Calculated properties

1. monoclinic HfO2 [P21/c], H–Sr defect pair (H_{i}–Sr_{Hf}), net spin 1 μB at charge +2 and 0 μB at charge +1, in a metastable form at charge +1: HSE06 (remark: such energies were too low in their lab check) vertical transition energy for radiative electron capture, initial charge state +2 3.94 eV